| Formula | Space group | System | Functional | Result | measured |
|---|---|---|---|---|---|
| BiSnCl5 | P21/c | - | r²SCAN+rVV10 | mass per unit volume 4.19 g/cm3; E_hull (compound itself excluded from the hull) 37 meV per atom; cohesive energy 2.98 eV atom⁻¹ | - |
| boron | C2/m | non-spin-polarized | r2SCAN | mass per unit volume 2.46 g/cm3; cohesive energy 6.10 eV atom⁻¹ | B (phase not stated): density = 2.34 g/cm³ (at STP), cohesive energy = 560 kJ/mol (atomisation enthalpy at 298 K) |
| CaSn2Se4F2 | R-3m | - | r2SCAN | mass per unit volume 4.99 g/cm3; E_hull (compound itself excluded from the hull) 73 meV per atom; cohesive energy 3.90 eV atom⁻¹ | - |
| NaZnIn3Bi4 | P-43m | (100) surface | r²SCAN+rVV10 | specific surface energy 0.5 J/m² | - |
| rutile-type zirconia | P4_2/mnm | - | r2SCAN | mass per unit volume 5.30 g/cm3; E_hull (compound itself excluded from the hull) 62 meV per atom; cohesive energy 7.47 eV atom⁻¹ | ZrO2 (monoclinic, P21/c): density = 5.7 g/cm³ (given as specific gravity); ZrO2 (phase not stated): cohesive energy = 7.6 eV per atom |
| PtTiF4 | P-1 | - | r²SCAN+U | mass per unit volume 6.85 g/cm3; E_hull (compound itself excluded from the hull) 80 meV per atom; DOS at EF 0.27 per eV per atom | - |
| CuSc2O3(TeO3) | Pbcm | - | r²SCAN+rVV10 | net spin moment 0.0 Bohr magnetons per atom | - |
| ordered MgSe0.2S0.8 | I4/mmm | - | HSE06 | calculated energy band gap 3.5 eV | - |